rMGGAC predicts that the (110) surface of L10 CoNi (film thickness 3.4 Å) has a WF of 4.54 eV.

AM05 gives L12 Pt$_3$In an average DOS within approximately ±0.4 eV of the Fermi level of 0.686 states/eV per atom.

PBEsol gives Rh$_7$Si (space group Pmm2) an average DOS within approximately ±0.4 eV of the Fermi level of 1.255 states/eV per atom.

PBEsol predicts that Sr$_2$PdIn$_2$Sn$_4$ (space group I4/mmm) has an E$_f$ of -0.48 eV atom⁻¹.

PBEsol predicts that a (110) film of RhCu4Al5 (about 9 Å thick ({310} on the underlying cubic axes), with Ag for the outermost Cu) has a WF of 4.22 eV.

r2SCAN+SOC gives the (10$\bar{1}$0) surface of Y$_6$GaSn$_2$ (space group P$\bar{6}$2m) (film thickness 14.2 Å) an average DOS within approximately ±0.2 eV of the Fermi level of 1.266 states/eV per atom.

HSE06+D3 predicts that a two-dimensional (2D) nanosheet of ScBiTe$_3$ (space group R3m) (layer count 2) (remark: doubtful) has an ionisation energy of 6.34 eV.

HISS predicts that a neutral S vacancy in Cd4SSe3 (space group C2/m) (32-atom cell) has an average DOS within approximately ±0.4 eV of the Fermi level of 0.100 states/eV per atom.

r2SCAN predicts that substitutional Cu on the Zn site (site 2 of 2) in Zn$_3$Ta$_2$O$_8$ (space group C2/c) (site fraction 1/6) has a unit-cell parameter a of 8.894 Å, a lattice parameter b of 8.507 Å, a lattice parameter c of 9.428 Å, an average distance from the impurity site to the 4 nearest atoms of 1.948 Å and a relative variation of the volume per atom of -0.245 %.

r2SCAN gives substitutional Be on the Si site in Y$_5$Si$_3$ (space group P6$_3$/mcm) (site fraction 1/18) a substitution energy of 2.57 eV.

HSE12 gives TaMo$_6$ (space group R$\bar{3}$) an average DOS within approximately ±0.2 eV of the Fermi level of 0.367 states/eV per atom.

HSE06 gives a neutral Ag antisite on the Sn site in Nb$_4$AgSnC$_2$ (space group P$\bar{6}$m2) (supercell size: 32 atoms, reference: pure elements) (remark: doubtful: it includes the strain energy of another functional's geometry) a formation energy E$_f$ of 0.01 eV.

PBEsol predicts that MgCuZn$_2$Se$_4$ (space group I$\bar{4}$2m) has an average volume per atom of 22.6 Å^3/atom.

PBEsol predicts that Mn substituting for Ni (4-fold site) in Ca2CoNi3As4 (space group C222) (1 in 9) (remark: doubtful) has a substitution energy of 0.34 eV.

r2SCAN gives the (100) surface of RhPt$_2$B (space group Pmmn) (film thickness 6.9 Å) a nearest-neighbor distance averaged over all atoms of 2.043 Å, a slab thickness between the outermost nuclei of 5.366 Å and a minimum nearest-neighbour distance of 1.927 Å.

HSE06 predicts that the (11$\bar{2}$0) surface of Co$_3$PdNi$_2$ (space group P$\bar{6}$m2) (film thickness 5.1 Å) (remark: doubtful: the run may have ended in a false, metastable or unconverged electronic or spin state) has a WF of 4.32 eV.

PBEsol predicts that BaCuAs (space group I4$_1$md) has a lowest ω$_{opt}$(Γ) (< 0 if imaginary) of 74.62 1/cm.

PBEsol gives substitutional In on the Cd site (site 3 of 6) in Cd$_6$S$_2$Se$_3$Te (space group P3m1) (site fraction 1/24) a unit-cell parameter a of 4.297 Å, a lattice parameter c of 21.08 Å, an average distance from the impurity site to the 4 nearest atoms of 2.660 Å and a relative variation of the volume per atom of 0.747 %.

vdW-DF2 gives F substituting for O in AgCu2O4 (space group C2/c) (1 in 16) an average DOS within approximately ±0.4 eV of the Fermi level of 0.454 states/eV per atom.

r2SCAN gives the (001) surface of CrCu$_8$ (space group I4/mmm) (film thickness 7.3 Å) a WF of 4.45 eV.

HSEsol predicts that a two-dimensional (2D) nanosheet of AsO$_2$ (space group Pnma) (1-layer-thick film) has an ionisation energy of 9.93 eV.

SevenNet-l3i5 (machine-learned potential) predicts that Hf$_2$TaNbGe$_2$ (space group Immm) has an average volume per atom of 18.3 Å^3/atom.

HSE06 gives substitutional Ni on the Pt site (14-fold site) in CaSc$_2$Pt$_3$ (space group P4/mmm) (site fraction 1/12) a substitution energy of 1.76 eV.

r2SCAN+D3(BJ)-ATM predicts that the (110) surface of Zr$_3$GaN (space group Cmcm) (film thickness 9.7 Å) has a WF of 3.29 eV.

r2SCAN+rVV10 gives substitutional Au on the Pt site in 1T-PtSe$_2$ (space group P$\bar{3}$m1) (site fraction 1/9) (remark: doubtful: it includes the strain energy of another functional's geometry) a substitution energy of 1.75 eV.

r2SCAN predicts that Mo2Si3C5 (space group Imm2) has an average volume per atom of 11.5 Å^3/atom.

r2SCAN gives Ag$_3$AuGa$_3$ (space group Amm2) (remark: doubtful: the cell and its end members may not have kept one structure) an Ag$_4$Ga$_3$–Au$_4$Ga$_3$ mixing energy (I4mm endmembers as reference) of -23.16 meV atom⁻¹.

r2SCAN gives the (100) surface of Cd$_4$ZnSeTe$_4$ (space group I$\bar{4}$m2) (film thickness 9.0 Å) an ionisation energy of 5.55 eV.

r2SCAN gives the (110) surface of Ir$_2$ZnAl (space group Fm$\bar{3}$m) (film thickness 8.5 Å) a specific surface energy of 2.31 J/m^2.

PBEsol gives the (110) surface of SrTl (space group Pm$\bar{3}$m) (film thickness 14.2 Å) an average DOS within approximately ±0.2 eV of the Fermi level of 0.612 states/eV per atom.

GW (G0W0 from r2SCAN) predicts that Cs$_2$PdS$_2$ (space group Immm) has a theoretical widest gap in the density of states around E$_F$ of 2.426 eV and a theoretical energy of the lowest unoccupied state relative to the highest occupied state of 2.426 eV.

PBEsol predicts that a neutral Cd antisite on the Te site in MgCd$_7$Se$_6$Te$_2$ (space group C2) (supercell size: 32 atoms, reference: pure elements) (remark: doubtful: it relaxed to a cell whose proportions differ from the given one's by over 8%) has a formation energy E$_f$ of 2.65 eV.